DFT results

According to HSE06, monoclinic Au1 O1 P2 Y2(110) surface [C2/m] (film thickness 3.8 Å) (remark: doubtful: it includes the strain energy of another functional's geometry) has a surface energy σ of 0.92 J m⁻².

At the r²SCAN+SOC level, orthorhombic In1 Pd2 Rh1 Sn2 Y3(110) surface [Amm2] (film thickness 5.3 Å) (remark: doubtful: it includes the strain energy of another functional's geometry) shows a surface energy σ of 1.40 J m⁻².

According to r2SCAN, tetragonal Ir1 Ta8(110) surface [I4/mmm] (film thickness 13.7 Å) has a surface energy σ of 2.85 J m⁻².

According to r²SCAN+rVV10, tetragonal Co1 Sc2 Si2(100) surface [P4/mbm] (film thickness 6.1 Å) has a surface energy σ of 2.00 J m⁻².

According to HSE06, the (100) surface of NbMo2Al8 [C2/m] (9.1 Å film) (remark: doubtful: it includes the strain energy of another functional's geometry) has a surface energy σ of 2.25 J m⁻².

At the r²SCAN+rVV10 level, cubic Co1 Rh1 Ti1 Zn1(110) surface [F-43m] (film thickness 4.2 Å) shows a surface energy σ of 2.46 J m⁻².

According to HSEsol+SOC, monoclinic Bi1 Lu1 O4(010) surface [C2/c] (film thickness 16.4 Å) (remark: doubtful: it includes the strain energy of another functional's geometry) has a surface energy σ of 1.37 J m⁻².

According to r2SCAN, tetragonal Al3 Co1(100) surface [P4_2/mnm] (film thickness 9.3 Å) has a surface energy σ of 2.06 J m⁻².

At the HSE06 level, the (100) surface of Mg2Cd3Se2Te3 [Imm2] (8.9 Å film) (remark: doubtful: the cells may differ in a second way, such as a distortion that only some of them made, so their differences needn't come from the stated change) shows a surface energy σ of 0.29 J m⁻².

At the HISS level, AlB2-type tantalum diboride(10-11) surface (film thickness 16.6 Å) (remark: doubtful: it includes the strain energy of another functional's geometry) shows a surface energy σ of 1.68 J m⁻².

According to r2SCAN, tetragonal F1 Se2 Sr1 Y1(100) surface [P4/nmm] (film thickness 6.1 Å) (remark: doubtful: it includes the strain energy of another functional's geometry) has a surface energy σ of 0.91 J m⁻².

At the PBEsol level, the (001) surface of MoAl2 [Cmcm] (11.0 Å film) shows a surface energy σ of 2.40 J m⁻².

At the PET-OMat-S (machine-learned potential) level, the (010) surface of Bi3InTe6 [Cmc21] (7.6 Å film) shows a surface energy σ of 0.13 J m⁻².

According to HSE06, hexagonal Fe1 Pt2(10-10) surface [P-62m] (film thickness 12.7 Å) (remark: doubtful: it includes the strain energy of another functional's geometry) has a surface energy σ of 1.76 J m⁻².

At the SOGGA level, the (110) surface of Nb5Mo [P4/mmm] (9.2 Å film) (remark: doubtful: it includes the strain energy of another functional's geometry) shows a surface energy σ of 2.59 J m⁻².

At the HISS level, tetragonal Ge1 La1 Ru1(100) surface [P4/nmm] (film thickness 8.6 Å) (remark: doubtful: it includes the strain energy of another functional's geometry) shows a surface energy σ of 1.28 J m⁻².

According to WC, cubic Ga3 Mg1(111) surface [Pm-3m] (film thickness 11.9 Å) (remark: doubtful: it includes the strain energy of another functional's geometry) has a surface energy σ of 0.58 J m⁻².

According to WC, the (010) surface of HfZr2Rh2NiAl3 [Amm2] (18.2 Å film) (remark: doubtful: it includes the strain energy of another functional's geometry) has a surface energy σ of 2.32 J m⁻².

According to MEAM (force field), the (110) surface of Ni3Cu7 [C2/m] (10.2 Å film) has a surface energy σ of 1.54 J m⁻².

At the MACE-MPA-0 (machine-learned potential) level, monoclinic Mo1 N4 Ta3(110) surface [P2/m] (film thickness 7.5 Å) shows a surface energy σ of 1.95 J m⁻².

At the vdW-DF2 level, monoclinic Ag1 Ga1 O1 S1(001) surface [P2_1/c] (film thickness 11.6 Å) (remark: doubtful: it includes the strain energy of another functional's geometry) shows a surface energy σ of 0.49 J m⁻².

According to PBEsol, the (100) surface of TiMn2Ga5 [I4/mmm] (3.8 Å film) has a surface energy σ of 1.70 J m⁻².

At the r2SCAN level, orthorhombic Mg1 Se4 Te1 Zn4(010) surface [Imm2] (film thickness 4.1 Å) shows a surface energy σ of 0.34 J m⁻².

According to r²SCAN+SOC, rhombohedral Ag2 La1 Zn1(11-20) surface [R-3m] (film thickness 4.6 Å) (remark: doubtful: it includes the strain energy of another functional's geometry) has a surface energy σ of 0.94 J m⁻².